Simulation summary

Crystal  Symmetry  Case  Theory  Remark  Result
(100) AuBr₃K surface  C2/m  21.5 Å thick film  r2SCAN+SOC  doubtful: it includes the strain energy of another functional's geometry  γ_surf 0.16 J/m^2
L12 PtNi3  Pm-3m  Si substituting for Pt, 1 in 8  r²SCAN  -  lattice parameter a 3.609 Å; avg. dopant–NN distance (12 neighbors) 2.504 Å; volumetric strain based on volume per atom -1.159 %
Cs₄O₅Sb₂  Cm  -  optB88-vdW  doubtful  hole eff. mass (directional harmonic avg.) 2.736 m₀
AgAl₄Pd₃Y₂  C222  Pd-site Pt (Pt_Pd) (4-fold site), 1-in-9 replacement  r²SCAN  -  lattice parameter a 5.924 Å; lattice parameter b 5.937 Å; lattice parameter c 10.63 Å; avg. dopant–NN distance (4 neighbors) 2.531 Å; volumetric strain based on volume per atom -0.077 %
SbTeU  P4/nmm  neutral Te monovacancy (V_Te), 24-atom supercell, referenced to the pure elements  r²SCAN  doubtful: it includes the strain energy of another functional's geometry  formation enthalpy 3.45 eV
Pb₂SeSrTe₂  C2/m  -  GLLB-SC  -  calculated band gap 2.26 eV
(110) Al₂BaPdPt surface  Cmme  6.7 Å thick film  r²SCAN  -  electron work function 3.32 eV
SrPt2CuGa  I-4m2  Ag substituting for Cu, 1 in 5  r2SCAN+D3(BJ)+SOC  doubtful: it includes the strain energy of another functional's geometry  ΔE_sub 0.32 eV